DFT results

## BiGaInCoLa (Pmmm), (1+1) SL
HSE results
volume per atom: 23.9 A^3/atom

## InSnCu2 (P-3m1), 4 + 4 superlattice
r²SCAN results
volume per atom: 18.5 A^3/atom

## MoN2 (molybdenum dinitride) (P-6m2)
r²SCAN results
volume per atom: 9.5 A^3/atom

## CdAgCuAuSc4 (R3m), (1+1) SL
optPBE-vdW results
volume per atom: 19.9 A^3/atom

## Zn2Sn2Ge2P2BiAs (P1), (1+1) SL
HISS results
volume per atom: 23.1 A^3/atom

## BiIn2As (P-4m2)
GGA-PBEsol results
volume per atom: 32.9 A^3/atom

## A15 Nb3Al (Pm-3n)
SevenNet-0 (machine-learned potential) results
volume per atom: 17.7 A^3/atom

## CrInFBr2 (P4/mmm)
r²SCAN results
volume per atom: 23.5 A^3/atom

## BaHOCl (P6_3mc)
r²SCAN results
volume per atom: 21.9 A^3/atom

## IrRuGaTi (F-43m), (1+1) SL
r²SCAN results
volume per atom: 14.0 A^3/atom

## Pb2Tl2KCs (P4mm)
r²SCAN results
volume per atom: 40.0 A^3/atom

## MoAs (molybdenum monoarsenide) (P-6m2)
GGA-PBEsol results
volume per atom: 15.8 A^3/atom